Calculated properties

compound	case	functional	remark	result
hydroxylated (101) face of α-cristobalite SiO$_{2}$ with 4.9 OH nm⁻² present as single silanols	band of the Si-O stretch of OH bonded to Si (mixed with the motion of the slab's own bonds; 2 modes per cell) at the reacting site after the step O-HfI3* + H2O → O-HfI2(OH)* + HI (earlier: HfI4 binds at O-H and loses I as HI), 1.6 nm² cell	r²SCAN+rVV10	the product may have lower forms	mean bond length ⟨r⟩ of the stretching bonds 1.618 Å; longitudinal Cartesian force constant between the bonded atoms 28.0 eV/Å²; assigned motion's contribution to the vibrational band 72 %
(0001)-oriented α-Al$_{2}$O$_{3}$ with a hydroxylated surface (15.3 bridging OH sites/nm²)	band of the antisymmetric C-H stretch of CH2 bonded to two C (mixed with the antisymmetric C-H stretch of CH2 bonded to C and Si; antisymmetric C-H stretch of CH3 bonded to C; one mode per cell) at the reacting site after the step O-H* + Si(nPr)Cl3 → O-Si(nPr)Cl2* + HCl, 1.4 nm² cell	r²SCAN+rVV10	the product may have lower forms	mean bond length ⟨r⟩ of the stretching bonds 1.094 Å; longitudinal Cartesian force constant between the bonded atoms 29.5 eV/Å²; assigned motion's contribution to the vibrational band 57 %
bare Mo(110)	band of the C-C stretch of CH bonded to two C and Mo (mixed with the bend of CH bonded to two C and two Mo; C-C stretch of CH bonded to two C and two Mo; the 2nd highest in wavenumber of 3 such; one mode per cell) at the reacting site after the step C5H5* → C5H4* + H* (earlier: Cp is adsorbed alone), 1.1 nm² cell	r²SCAN+rVV10	the product may have lower forms	mean bond length ⟨r⟩ of the stretching bonds 1.433 Å; longitudinal Cartesian force constant between the bonded atoms 25.6 eV/Å²; assigned motion's contribution to the vibrational band 43 %
bare Ru(0001)	band of the Si-C stretch of CH3 bonded to Si (one mode per cell) at the reacting site before the step SiMe3* → SiMe2* + Me* (earlier: SiMe3(NMe2) dissociates at its bond to NMe2), 1.0 nm² cell	r²SCAN+rVV10	-	mean bond length ⟨r⟩ of the stretching bonds 1.893 Å; longitudinal Cartesian force constant between the bonded atoms 12.1 eV/Å²
Rh(111) with no preadsorbed species	band of the Rh-O stretch of O bonded to Mo and Rh (2 modes per cell) at the reacting site after the step MoO2Cl2 → MoO2Cl* + Cl*, 1.0 nm² cell	r²SCAN+rVV10	the product may have lower forms	mean bond length ⟨r⟩ of the stretching bonds 2.104 Å; longitudinal Cartesian force constant between the bonded atoms 5.0 eV/Å²
hydroxyl-terminated MgO(111) (bridging OH, 13.1 nm⁻²)	band of the antisymmetric Hf-N stretch of N bonded to two C and Hf (mixed with the rock of CH3 bonded to N; one mode per cell) at the reacting site after the step O-H* + Hf(NMe2)4 → O-Hf(NMe2)3* + HNMe2, 0.9 nm² cell	GGA-PBEsol	the product may have lower forms	mean bond length ⟨r⟩ of the stretching bonds 2.131 Å
β-Si3N4(0001) with 6.0 NH2 and 6.0 NH per nm²	band of the C-H stretch of CH2 bonded to two C (the higher in wavenumber of 2 such; one mode per cell) at the reacting site after the step Ru(chd)(CO)3 → Ru(chd)(CO)2* + CO (chd = 1,3-cyclohexadiene), 1.5 nm² cell	GGA-PBEsol	the product may have lower forms	mean bond length ⟨r⟩ of the stretching bonds 1.106 Å
clean (2 × 1) Si(001) surface	band of the Ge-H stretch of GeH bonded to Ge and two Si (one mode per cell) at the reacting site after the step Ge2H6(g) → Ge2H5* + H* (at the two atoms of one dimer (bare Ge and bare Ge)), 2.4 nm² cell	GGA-PBEsol	the product may have lower forms	mean bond length ⟨r⟩ of the stretching bonds 1.549 Å